Computed values

We ran r²SCAN on cubic CaLa12Ni6 [Im-3, No. 204] and found that its density is 6.07 g/cm³, its energy above competing phases is 22 meV/atom, its cohesive energy is 4.24 eV/atom and its states at Fermi level is 1.33 per eV per atom.
We ran r²SCAN on rhombohedral CuLiO6Ta2 [R3, No. 146] and found that its density is 8.14 g/cm³, its energy above competing phases is 52 meV/atom and its cohesive energy is 6.43 eV/atom.